Calculated properties

[r²SCAN+rVV10] tetradymite-type Bi2Te2Se (space group R-3m), at 600 K: median mean free path of heat-carrying phonons = 20 nm, κ-weighted median phonon speed = 1.4 km s⁻¹, κ-weighted median phonon relaxation time = 14 ps
[HSE06 + SOC] ZnSc2Se4 (space group Fd-3m): intrinsic carrier concentration ni at T = 600 K = 6e+15 per cm³, intrinsic carrier concentration ni at T = 900 K = 1.9e+17 per cm³
[r²SCAN + SOC] monoclinic BaIn2P2 (space group P21/m), conduction electrons (remark: The undoped crystal's own electrons and holes change the coefficient by 10 μV/K or more up to 10¹⁸ per cm³ at 900 K, and the second set's often at heavier doping and lower temperature too. Those values hang on the gap, and on giving electrons and holes the same relaxation time. r2SCAN usually makes a gap too narrow. HSE06 gives these bands a gap of 0.96 eV): thermoelectric power at 600 K and a carrier density of 1e+18 cm⁻³ = -488 uV/K, thermoelectric power at 600 K and a carrier density of 1e+19 cm⁻³ = -294 uV/K, thermoelectric power at 600 K and a carrier density of 1e+20 cm⁻³ = -124 uV/K
[r²SCAN+U] NiTiO3 (space group R3c), at 600 K: cutoff frequency for 50% of the phonon heat transport = 95 1/cm, cutoff frequency for 90% of the phonon heat transport = 248 1/cm
[HSE06 + SOC] monoclinic Ca3TeO6 (space group P21/c), hole carriers: thermoelectric power at 900 K and a carrier density of 1e+18 cm⁻³ = 856 uV/K, thermoelectric power at 900 K and a carrier density of 1e+19 cm⁻³ = 658 uV/K, thermoelectric power at 900 K and a carrier density of 1e+20 cm⁻³ = 459 uV/K, thermoelectric power at 900 K and a carrier density of 1e+21 cm⁻³ = 260 uV/K
[r2SCAN] AgCuF4 (space group P21/c): magnetic moment = 0.00 μ_B/atom
[r²SCAN and r²SCAN+rVV10] monoclinic BiSe2 (space group C2/m): highest infrared-active longitudinal optical mode frequency = 165 1/cm
[r²SCAN+U] orthorhombic RbV(HPO3)2 (space group Cmc21), at 300 kelvin: κ-weighted median phonon group velocity for transport along the most conductive direction = 2.5 km s⁻¹, κ-weighted median phonon lifetime for transport along the most conductive direction = 4.0 ps